Computed values

TASK predicts that O added to a threefold-coordinated Si atom (bonded to three C) near the interface of SiO2 with the polar surfaces of 4H-SiC (model 3) (0.7 Å into the 4H-SiC from interface 1, the Si face, (0001), of 4H-SiC against SiO2) (remark: one site in one model; one charge is only metastable; a lower structure may be missing; the passivant also bonds to other atoms; the defect moves or rebonds away from this site; the same calculation in HSE06 missed its lab check) has a thermodynamic transition level ε(+1/0) relative to the 4H-SiC valence band maximum of -0.89 eV.